Within r²SCAN, interstitially incorporated O close to where an amorphous Al2O3 film meets bixbyite-phase In2O3(001) (2.7 Å into the amorphous Al2O3 from interface 2, bonded to 1 Al + 1 In + 1 O at charge +2, bonded to 3 Al at charge -2) (remark: one site in one model; the glass itself may hold the carrier; not converged with the cell's size; its depth differs with its charge; the same calculation in HSE06 missed its lab check) is found to have a transition level above valence band of bixbyite In2O3 (+2/0) of 0.54 eV.